Computed values

Calculations on ZrN(100) + 4.8 I/nm² (adsorbed on the bare surface) (cell area 0.84 nm²) with r2SCAN+rVV10 yield an E_vac − EF of 5.33 eV and a work function change upon surface modification of 3.04 eV.